Calculated properties

Pb2TiSnO6 in P4/mmm by DFT (PBEsol) -> energy of formation -1.9 eV per atom
ZrPtP2F2 in Pm by PBE+D3(BJ) -> density 5.952 g/cm³, mean distance to the nearest neighbour 2.158 Å, lattice constant a 4.605 Å, lattice constant b 3.607 Å, lattice constant c 6.492 Å, β of the conventional cell 92.02 °
monoclinic Sn₂Ge₃Si₃ in Cm, #8, +1% uniaxial deformation along [100] by optB88-vdW -> density of states within about 0.2 eV of the Fermi level 0.044 states/eV per atom
rock-salt SiC by PBE+rVV10L (remark: doubtful: it includes the strain energy of another functional's geometry) -> energy of formation 0.4 eV per atom [lab value: SiC (3C, F-43m): formation enthalpy = -62.7 kJ/mol (298 K)]